Simulation summary

Compound & Case & Functional & Remark & Result \\
\hline
H2O adsorbed on Ru(10-15) precovered with 1.8 PhEt per nm² & 1.69 nm² cell, PhEt: ethylbenzene & r2SCAN+rVV10//rev-vdW-DF2 & the same calculation in rev-vdW-DF2 missed its lab check on clean surfaces & surface binding energy of the adsorbate, E$_{b}$ (negative if bound) -0.73 eV \\
BCl3 adsorbed on chlorinated α-Al2O3(0001), with 5.1 terminal Cl and 5.1 bridging OH per nm² & coverage 0.73 per nm², intact & r2SCAN+rVV10 & not checked against measurements & adsorption energy, negative when adsorption is favourable -0.22 eV \\
Hf(OEt)4 adsorbed on hydroxylated anatase TiO2(001), with 4.7 terminal OH per nm² & molecular adsorption, coverage 0.39 nm⁻² & HSE06-D3//r2SCAN+rVV10 & not checked against measurements; the real surface's reconstruction is left out; counts from the monomer, though the vapour can be largely dimers & adsorption energy, negative when adsorption is favourable -2.81 eV \\
C2H4 adsorbed on Ir(100) & - & rev-vdW-DF2 & this method missed its lab check & surface binding energy of the adsorbate, E$_{b}$ (negative if bound) -1.68 eV; formation energy referenced to gas-phase CH$_{4}$ and H$_{2}$ 0.67 eV \\
AlH3(N(CH3)3) adsorbed on Al-terminated Al3Ta(110) precovered with 17.2 Al per nm² & cell cross-section 1.4 nm^2 & optB88-vdW//rev-vdW-DF2 & the same calculation in rev-vdW-DF2 missed its lab check on clean surfaces & surface binding energy of the adsorbate, E$_{b}$ (negative if bound) -0.74 eV; change in adsorbate binding energy from the clean surface (positive = weakened, negative = strengthened) 0.79 eV \\
InMe3 adsorbed on GaN(10-10), with one NH2 on each top Ga and one H on each top N & molecular adsorption, coverage 1.01 nm⁻² & rev-vdW-DF2//r2SCAN+rVV10 & not checked against measurements & adsorption energy, negative when adsorption is favourable -0.88 eV \\
(2,4-dimethylpentadienyl)(ethylcyclopentadienyl)ruthenium adsorbed on bare RuO2(110) & molecular adsorption, coverage 0.85 nm⁻² & vdW-DF2 & the same calculation in r2SCAN+rVV10 missed its lab check; partly dissociated, with a bond stretched by over 18% & adsorption energy, negative when adsorption is favourable -2.02 eV \\
SF6 adsorbed on hydroxylated bixbyite In2O3(111), with 3.4 bridging OH per nm² & coverage 0.56 per nm², intact & r2SCAN+rVV10 & not checked against measurements & adsorption energy, negative when adsorption is favourable -0.41 eV \\
CH$_{3}$ adsorbed on Rh(111) already carrying 11.9 F adatoms per square nanometre & cell cross-section 1.01 nm^2 & rev-vdW-DF2 & this method missed its lab check on clean surfaces & surface binding energy of the adsorbate, E$_{b}$ (negative if bound) -1.86 eV; change in adsorbate binding energy from the clean surface (positive = weakened, negative = strengthened) 0.27 eV \\
AlH(CH$_{3}$)$_{2}$ on Al/Ir-terminated IrAl(110) with 2.9 preadsorbed PF$_{3}$ per nm² & cell cross-section 1.02 nm^2 & RPBE//rev-vdW-DF2 & the same calculation in rev-vdW-DF2 missed its lab check on clean surfaces; a bond is so stretched that an adsorbate may be little more than its pieces & surface binding energy of the adsorbate, E$_{b}$ (negative if bound) -1.56 eV \\
AlMe2(OiPr) adsorbed on bare wurtzite ZnO(10-10) & coverage 0.75 per nm², intact & HSE06-D3//r2SCAN+rVV10 & not checked against measurements; counts from the monomer, though the vapour can be largely dimers & adsorption energy, negative when adsorption is favourable -3.31 eV \\
Si(OEt)4 adsorbed on bare In0.5Ga0.5As(110) & molecular adsorption, coverage 0.51 nm⁻² & rev-vdW-DF2//r2SCAN+rVV10 & the same calculation in r2SCAN+rVV10 missed its lab check; the alloy is an ordered stand-in & adsorption energy, negative when adsorption is favourable -1.09 eV \\
adsorbed SiHCl$_{3}$ on Si-terminated Mo$_{3}$Si(110) carrying 7.4 pre-adsorbed Br per nm² & cell cross-section 1.35 nm^2 & rev-vdW-DF2 & this method missed its lab check on clean surfaces & surface binding energy of the adsorbate, E$_{b}$ (negative if bound) -0.32 eV \\
Al(C2H5)F2 adsorbed on Al-terminated D023-ZrAl3(110) & - & rev-vdW-DF2 & this method missed its lab check & surface binding energy of the adsorbate, E$_{b}$ (negative if bound) -2.07 eV; formation energy referenced to solid Al and gas-phase CH$_{4}$, HF and H$_{2}$ -3.33 eV \\
tricarbonyl(1,3-cyclohexadiene)ruthenium adsorbed on Mo(110), with half a layer of O in threefold hollows (2×1) & coverage 0.89 per nm², intact & rev-vdW-DF2 & not checked against measurements; a bond of the surface opens & adsorption energy, negative when adsorption is favourable -1.93 eV \\
Si2Cl6 adsorbed on a free monolayer of WSe2 & coverage 0.66 per nm², intact & RPBE-D3//r2SCAN+rVV10 & not checked against measurements & adsorption energy, negative when adsorption is favourable -0.57 eV \\
Al(N(CH3)2)2(EtCp) adsorbed on Al-terminated Ni2Al3(10-11) & - & r2SCAN+rVV10//rev-vdW-DF2 & the same calculation in rev-vdW-DF2 missed its lab check; an adsorbate's ring lies on the surface, and has nearly left its metal & surface binding energy of the adsorbate, E$_{b}$ (negative if bound) -3.56 eV; formation energy referenced to solid Al and gas-phase CH$_{4}$, NH$_{3}$ and H$_{2}$ 8.14 eV \\
SiH4 adsorbed on Ru/Si-terminated CsCl-type RuSi(110) precovered with 2.1 tmm per nm² & 0.97 nm² cell, tmm: trimethylenemethane & r2SCAN+rVV10//rev-vdW-DF2 & the same calculation in rev-vdW-DF2 missed its lab check on clean surfaces; it may split as it lands & surface binding energy of the adsorbate, E$_{b}$ (negative if bound) -1.78 eV \\
Ti(CH$_{3}$)Cl$_{3}$ on Si-terminated C54 TiSi$_{2}$(111) with 17.6 preadsorbed H atoms per nm² & cell cross-section 1.36 nm^2 & rev-vdW-DF2 & this method missed its lab check on clean surfaces; the surface itself rearranges; the layer rearranges into a higher form than its reference, and a lower one may exist; it may split as it lands; the layer has a lower arrangement that the search missed; the search may have missed a lower arrangement of the layer; may include a further rebuilding of the surface & surface binding energy of the adsorbate, E$_{b}$ (negative if bound) -0.74 eV \\
NiCl2 adsorbed on Ni/Si-terminated NiSi(111) precovered with 2.6 H per nm² & 1.16 nm² cell & r2SCAN+rVV10//rev-vdW-DF2 & the same calculation in rev-vdW-DF2 missed its lab check on clean surfaces; the layer rearranges into a higher form than its reference, and a lower one may exist; it may split as it lands & surface binding energy of the adsorbate, E$_{b}$ (negative if bound) -3.90 eV; change in adsorbate binding energy from the clean surface (positive = weakened, negative = strengthened) 0.15 eV \\
CO/F-covered AlN(0001), 3 F per 4 top Al & molecular adsorption, coverage 1.00 nm⁻² & ωB97M-V//r2SCAN+rVV10 & not checked against measurements; the slab has an unscreened polarization field; a bond of the surface opens & adsorption energy, negative when adsorption is favourable -0.95 eV \\
RhCl3 adsorbed on Si-terminated MnP-type RhSi(011) (axes b < a < c) precovered with 8.2 I per nm² & 1.58 nm² cell & optB88-vdW//rev-vdW-DF2 & the same calculation in rev-vdW-DF2 missed its lab check on clean surfaces; the layer rearranges into a higher form than its reference, and a lower one may exist & surface binding energy of the adsorbate, E$_{b}$ (negative if bound) -2.68 eV \\
AlH(CH$_{3}$)$_{2}$ on Al/Co-terminated CoAl(110) with 6.6 preadsorbed CH$_{3}$ per nm² & cell cross-section 0.91 nm^2 & optB88-vdW//rev-vdW-DF2 & the same calculation in rev-vdW-DF2 missed its lab check on clean surfaces; the layer rearranges into a higher form than its reference, and a lower one may exist & surface binding energy of the adsorbate, E$_{b}$ (negative if bound) -1.72 eV \\
adsorbed SiH$_{3}$CH$_{3}$ on Si-terminated NbSi$_{2}$(10$\bar{1}$2) carrying 16.3 pre-adsorbed F per nm² & cell cross-section 1.53 nm^2 & rev-vdW-DF2 & this method missed its lab check on clean surfaces; the surface itself rearranges; it may split as it lands; the layer has a lower arrangement that the search missed; may include a further rebuilding of the surface & surface binding energy of the adsorbate, E$_{b}$ (negative if bound) -0.29 eV \\